[RPBE//r2SCAN+rVV10] Cl-covered Si(001)-2×1, reaction Ge2H6(g) + Cl* → GeH3* + GeH3Cl(g) (exchange with a surface group; the two bonds swap partners) at a surface Si atom, slab model with a 2.36 nm² lateral cell (remark: not checked against measurements): activation barrier (from the adsorbed state) = 3.15 eV, transition-state energy (relative to the separated reactants) = 3.31 eV
[HSE06-D3(BJ)//r2SCAN+rVV10] otherwise H-covered Ge(001)-2×1 under −3.0% in-plane strain, reaction Cl* + H* → HCl(g) (recombinative desorption) with one atom from each of two neighbouring top atoms that aren't dimerised (GeH-Cl and GeH-H), slab model with a 2.41 nm² lateral cell (remark: r2SCAN+rVV10 missed its lab check on barriers; a lower path may exist): activation barrier = 1.99 eV, reverse barrier (from the adsorbed products) = 1.65 eV
[HSE06-D3(BJ)//r2SCAN+rVV10] Si(001)-(2×1)-Cl surface, one C atom located just below the surface reaction site, reaction H2(g) + Cl* → H* + HCl(g) (exchange with a surface group; the two bonds swap partners) at a surface Si atom, slab model with a 2.36 nm² lateral cell (remark: not checked against measurements): activation barrier (from the adsorbed state) = 1.91 eV, transition-state energy (relative to the separated reactants) = 1.86 eV, reverse barrier (from the adsorbed products) = 1.34 eV
[HSE06-D3(BJ)//r2SCAN+rVV10 with a ωB97M-V cluster correction] β-Si3N4(0001) with surface group densities of 6.0 nm⁻² for NH2 and 6.0 nm⁻² for NH, etch step (*N)2(*NH)Si(OCH3) + HF(g) → (*N)2SiF(OCH3)···*NH2 (HF adding across the Si-N back bond (to *NH)), simulation box with 1.50 nm² in-plane area (remark: r2SCAN+rVV10 missed its lab check on barriers): activation barrier (from the adsorbed state) = 1.47 eV, transition-state energy (relative to the separated reactants) = 0.75 eV, reverse barrier = 0.31 eV
[optB88-vdW//r2SCAN+rVV10] amorphous Ta2O5 with 4.7 OH/nm², reaction Ru(EtCp)(dmpd) → Ru(EtCp)* + dmpd* (Ru(EtCp)(dmpd) = (2,4-dimethylpentadienyl)(ethylcyclopentadienyl)ruthenium), 1.27 nm² of surface per supercell (remark: r2SCAN+rVV10 missed its lab check on barriers; a lower path may exist; one patch of a glass that a learned potential made; the slab has a lower form): activation barrier (from the adsorbed state) = 2.78 eV, transition-state energy (relative to the separated reactants) = 1.18 eV
[RPBE//r2SCAN+rVV10] pristine Ir(111) surface, reaction Ta(NMe2)5 → Ta(NMe2)4* + NMe2* (dissociative adsorption), slab model with a 1.02 nm² lateral cell (remark: r2SCAN+rVV10 missed its lab check on barriers; crowded by its periodic images): activation barrier (from the adsorbed state) = -0.01 eV, transition-state energy (relative to the separated reactants) = 2.67 eV, reverse barrier = 0.71 eV, overall barrier (largest rise from any state to a later one) = 2.69 eV
[r2SCAN+rVV10] hydroxylated m-HfO2(-111) (2.3 terminal OH/nm², 2.3 bridging OH/nm²), reaction Hf(NMe2)4 → HfC6H18N3* + C2H6N(H)* (in which the surface's O-H bond parts, with what it took from the surface in brackets; Hf(NMe2)4 = tetrakis(dimethylamido)hafnium), 1.31 nm² of surface per supercell (remark: this method missed its lab check on barriers): activation barrier (from the adsorbed state) = 1.15 eV, transition-state energy (relative to the separated reactants) = -1.97 eV
[rev-vdW-DF2//r2SCAN+rVV10] Si0.5Ge0.5(100)-(2×1), with one Cl on each dimer atom, etch step (*Si)SiCl3 + HCl(g) → *SiH + SiCl4(g) (HCl breaking the last Si-Si back bond; once the site has reacted with 2 HCl), 1.22 nm² cell (remark: r2SCAN+rVV10 missed its lab check on barriers; a higher saddle may lie on the way; a lower path may exist; includes the strain of a crowded layer; one random arrangement of the alloy): activation barrier (from the adsorbed state) = 1.78 eV, transition-state energy (relative to the separated reactants) = 1.62 eV, reverse barrier (from the adsorbed products) = 3.44 eV, overall barrier (largest rise from any state to a later one, desorption included) = 1.78 eV
[HSE06-D3(BJ)//r2SCAN+rVV10 with a CCSD(T) cluster correction] α-cristobalite SiO2(101) slab terminated by 4.9 single Si–OH groups per nm² of surface, etch step (*O)Si(CH3)3 + HCl(g) → *OH + SiCl(CH3)3(g) (HCl breaking the last Si-O back bond), simulation box with 1.63 nm² in-plane area (remark: r2SCAN+rVV10 missed its lab check on barriers): activation barrier (from the adsorbed state) = 1.27 eV, transition-state energy (relative to the separated reactants) = 1.10 eV, reverse barrier (from the adsorbed products) = 1.23 eV, overall barrier (largest rise from any state to a later one, desorption included) = 1.27 eV
[ωB97M-V//r2SCAN+rVV10] clean a-Al2O3 surface, reaction Hf(NEtMe)4 → Hf(NEtMe)3* + NEtMe* (Hf(NEtMe)4 = tetrakis(ethylmethylamido)hafnium), 1.11 nm² of surface per supercell (remark: r2SCAN+rVV10 missed its lab check on barriers; an unconfirmed saddle; crowded by its periodic images; includes a rearrangement of the surface; one patch of a glass that a learned potential made): activation barrier (from the adsorbed state) = 1.31 eV
[ωB97M-V//r2SCAN+rVV10] GaN(10-10) with NH2 on every surface Ga and H on every surface N, one per atom, reaction N-H* + MoO2Cl2 → N-MoO2Cl* + HCl (first ligand exchange), slab model with a 0.99 nm² lateral cell (remark: r2SCAN+rVV10 missed its lab check on barriers; a higher saddle may lie on the way): activation barrier (from the adsorbed state) = 0.91 eV, transition-state energy (relative to the separated reactants) = -0.87 eV, reverse barrier (from the adsorbed products) = 0.71 eV, overall barrier (largest rise from any state to a later one, desorption included) = 1.53 eV
[rev-vdW-DF2//r2SCAN+rVV10] hydroxylated monoclinic ZrO2(-111), with 2.3 terminal OH, 2.3 bridging OH and 2.3 H2O per nm², reaction O-H* + GaMe3 → O-GaMe2* + CH4 (first ligand exchange), slab model with a 1.33 nm² lateral cell (remark: r2SCAN+rVV10 missed its lab check on barriers; other bonds change too): activation barrier (from the adsorbed state) = 0.65 eV, overall barrier (largest rise from any state to a later one, desorption included) = 0.65 eV
[rev-vdW-DF2//r2SCAN+rVV10] pristine Al(111) surface, etch step HBr(g) → Br (on 1 Al) + H (on 3 Al) (HBr breaking its H-Br bond), periodic surface cell, 1.10 nm² in area (remark: not checked against measurements): activation barrier (from the adsorbed state) = 0.09 eV, transition-state energy (relative to the separated reactants) = -0.14 eV, reverse barrier = 1.07 eV
[RPBE//r2SCAN+rVV10] bare W(110), reaction MoO2(acac)2 → MoO(acac)2* + O* (MoO2(acac)2 = bis(acetylacetonato)dioxomolybdenum), 1.48 nm² cell (remark: r2SCAN+rVV10 missed its lab check on barriers; a higher saddle may lie on the way; other bonds change too; the adsorbed molecule has a nearly broken bond; the saddle may be that of another motion): activation barrier (from the adsorbed state) = 0.03 eV
[rev-vdW-DF2//r2SCAN+rVV10] clean NiSi(010) (Pnma setting, b the shortest axis), reaction Ru(tmm)(CO)3 → Ru(tmm)(CO)2* + CO* (with further changes of bonds; Ru(tmm)(CO)3 = tricarbonyl(trimethylenemethane)ruthenium), 1.13 nm² of surface per supercell (remark: r2SCAN+rVV10 missed its lab check on barriers; a lower, reacted state exists; the adsorbed molecule has a nearly broken bond; the slab has a lower form): activation barrier (from the adsorbed state) = 0.41 eV